r²SCAN gives an YZn12(101) slab in I4/mmm (alternative termination) a surface energy of 1.10 J/m2.

HSE06, as a correction to r2SCAN+rVV10 predicts that a Be3CrO6(001) slab in P-421m has an ionisation energy by HSE06 of 10.00 eV and an electron affinity by HSE06 at the most stable face of 5.94 eV.